Within r²SCAN on r²SCAN+rVV10 geometries, an F atom (bonded to C; one of 3 alike) of intact adsorbed CF3 on pristine Ru(0001) (θ = 0.99 nm⁻²) is found to have a Bader atomic charge q(F) in the electronic ground state of -0.66 e, a F Bader charge (core-hole state, incl. hole charge) of 0.00 e, an adsorbate Bader electron gain in the core-hole state (overstates charge transfer) of 0.45 and a range (max − min) of F 1s shifts over like atoms in the initial-state approximation of 0.06 eV.
An F atom (bonded to Hf) of intact adsorbed HfF4 on hydroxylated α-Al₂O₃(0001) slab carrying 15.3 bridging OH groups per square nanometer of surface (θ = 0.73 nm⁻²) was studied in r²SCAN on r²SCAN+rVV10 geometries, where its Bader atomic charge q(F) in the electronic ground state equals -0.69 e, its F Bader charge (core-hole state, incl. hole charge) equals 0.05 e and its adsorbate Bader electron gain in the core-hole state (overstates charge transfer) equals 0.16.
Within r²SCAN on r²SCAN+rVV10 geometries, a surface F atom (bonded to Hf; 0.5 Å below the adsorbate-free surface's top heavy atom) beside intact adsorbed MeOH on monoclinic HfO₂(1̄11) fluorinated to 18.3 F atoms/nm² (θ = 0.76 nm⁻²) (remark: the surface is metastable, as it has a lower form; a bond of the surface opens) is found to have a Bader atomic charge q(F) in the electronic ground state of -0.68 e and a F Bader charge (core-hole state, incl. hole charge) of 0.05 e.
An F atom (bonded to Si of the surface) of reacted NF3 (split into CH3F2N (with CH3 from the slab, with no bond to the surface) and F (on Si)) on α-cristobalite SiO2(101) with 2.4 OSiMe3 and 2.4 OH per nm² (coverage 0.61 per nm²) was studied in r²SCAN on r²SCAN+rVV10 geometries (remark: one of several forms of this termination; other products may be lower), where its Bader atomic charge q(F) in the electronic ground state equals -0.86 e, its F Bader charge (core-hole state, incl. hole charge) equals -0.02 e and its adsorbate Bader electron gain in the core-hole state (overstates charge transfer) equals 0.16.